Simulation summary

Within LDA, Al2Cu in I41/amd (remark: doubtful: it includes the strain energy of another functional's geometry) is found to have an energy relative to the I4/mcm structure of 80.71 meV/atom. RhIn2 in P4/mmm was studied in RPA@r²SCAN (remark: doubtful: it includes the strain energy of another functional's geometry), where its energy relative to the I4/mcm structure equals 34.82 meV/atom.